First-principles data

We ran hybrid DFT (HSE06) on Ga2ScAlP4 (No. 24) and found that its calculated band gap is 2.11 eV.